At the r2SCAN level, RuCuAl4 (C2/m) shows a lattice constant a of 8.885 Å, a lattice constant b of 3.170 Å, a lattice constant c of 6.285 Å, a density of 5.461 g/cm³, a mean distance to the nearest neighbour of 2.581 Å and a β of the conventional cell of 110.6 °.